Computed values

According to r²SCAN, Ca2PtAlO6 (P21/c) (at 300 K) has a cubic forces at classical thermal displacements percent of harmonic of 15, a four phonon percent of heat carrying phonons scattering of 6 and a tunnelling percent of conductivity of 5. At the HSE06 + spin-orbit coupling level, triclinic BaP$_{8}$ (P$\bar{1}$, #2) shows a undoped carriers of each sign (900 K) of 2.4e+16 per cm³. According to r2SCAN+U, YMnGaO5 (Pbam) (at 600 K) has a cubic forces at classical thermal displacements percent of harmonic of 19, a four phonon percent of heat carrying phonons scattering of 5 and a tunnelling percent of conductivity of 14. According to r²SCAN, rhombohedral RbIO$_{3}$ (R3m, #160) has a largest longitudinal e of 1.07 C/m², a largest longitudinal d of 24.8 pC/N, a largest shear d of 38.9 pC/N, a size of hydrostatic d of 26.5 pC/N, a largest longitudinal g of 298 mV m/N and a largest thickness coupling k2 of 29.4 %. At the r²SCAN level, tetragonal Ca$_{3}$Ti$_{2}$O$_{7}$ (I4/mmm, #139) (remark: has imaginary modes) shows an electronic permittivity of 4.95, a refractive index of 2.22, a birefringence of 0.015, a reflectance below the gap of 0.144, an electronic polarisability of 19.5 Å³ per formula unit and a highest polar longitudinal frequency of 826 cm-1. In experiments on Ca3Ti2O7 (Cmc21), the refractive index is 2.16 (at 589 nm, along c). According to r²SCAN, orthorhombic ordered CdTe$_{0.75}$S$_{0.25}$ (Pmm2, #25) has a Frohlich binding (hole) of 18 meV and a Frohlich binding (electron) of 8 meV. At the r2SCAN+rVV10 level, monoclinic SrSnSe$_{2}$ (Cm, #8) shows a nearest neighbours (Sn–Se) of 2.79 Å and a nearest neighbours (Sr–Se) of 3.07 Å. According to HSE06 + spin-orbit coupling, Na2AuBi (Cmcm) has a undoped conductivity over relaxation time (c, 300 K) of 0.0056 ×10¹⁸ per Ω m s, a undoped conductivity over relaxation time (c, 600 K) of 0.61 ×10¹⁸ per Ω m s and a undoped conductivity over relaxation time (c, 900 K) of 3.6 ×10¹⁸ per Ω m s. At the r²SCAN level, La2Fe2S5 (Cmc21) shows a rms displacement along one axis at 298 K (La) of 0.085 Å, a rms displacement along one axis at 298 K (Fe) of 0.110 Å and a rms displacement along one axis at 298 K (S) of 0.094 Å. At the r2SCAN + spin-orbit coupling level, p-type carriers in trigonal Sr$_{3}$Hf$_{2}$TiO$_{9}$ (P$\bar{3}$m1, #164) shows a Seebeck coefficient at 900 K (doping 1e+18 per cm³) of 844 μV/K, a Seebeck coefficient at 900 K (doping 1e+19 per cm³) of 646 μV/K, a Seebeck coefficient at 900 K (doping 1e+20 per cm³) of 448 μV/K and a Seebeck coefficient at 900 K (doping 1e+21 per cm³) of 250 μV/K. According to r²SCAN, antiferroelectric NaCN has a vibrational free energy (50 K) of 72 meV/atom, a vibrational free energy (100 K) of 69 meV/atom, a vibrational free energy (200 K) of 53 meV/atom, a vibrational free energy (298 K) of 27 meV/atom, a vibrational free energy (600 K) of -91 meV/atom and a vibrational free energy (1000 K) of -301 meV/atom. According to r2SCAN+U, monoclinic CaY$_{3}$Mn$_{4}$O$_{12}$ (Pm, #6) (remark: may be too low, without LO-TO splitting) has a highest phonon frequency of 586 cm-1. According to r2SCAN+U, rhombohedral InCrO$_{3}$ (R$\bar{3}$, #148) has a vibrational free energy (50 K) of 70 meV/atom, a vibrational free energy (100 K) of 68 meV/atom, a vibrational free energy (200 K) of 61 meV/atom, a vibrational free energy (298 K) of 47 meV/atom, a vibrational free energy (600 K) of -31 meV/atom and a vibrational free energy (1000 K) of -191 meV/atom. According to r²SCAN, Ba3Rh(CN)3 (P63/m) has a mean phonon frequency (Ba) of 85 cm-1, a mean phonon frequency (Rh) of 179 cm-1, a mean phonon frequency (C) of 686 cm-1 and a mean phonon frequency (N) of 479 cm-1. At the r²SCAN level, AcOBr (P4/nmm) (at 600 K) shows a lattice thermal conductivity of 2.3 W/(m K), an isotopically pure lattice thermal conductivity of 2.3 W/(m K), a lattice thermal conductivity in 100 nm grains of 2.0 W/(m K), a lattice thermal diffusivity of 1.3 mm²/s, an isochoric heat capacity of 1.72 MJ/(m³ K) and a heat capacity weighted anharmonic linewidth percent of frequency of 3.0. According to r2SCAN+rVV10, monoclinic Sb$_{4}$As$_{2}$Se$_{3}$ (C2/m, #12) has a states at Fermi level with spin-orbit coupling of 0.04 per eV per atom.